{"formula": "Dy3GaO6", "sg": "Cmc21", "xc": "HSE06, of the electrons alone, at long wavelengths", "birefringence": 0.035, "refractive index": 1.922}
{"formula": "TiO2-II", "sg": "Pbcn", "xc": "r²SCANh, of the electrons alone, at long wavelengths", "birefringence": 0.217, "refractive index": 2.485, "experimental value": "TiO2 (anatase, I41/amd): refractive index = 2.55 (in air); TiO2 (rutile, P42/mnm): size of the birefringence = 0.285"}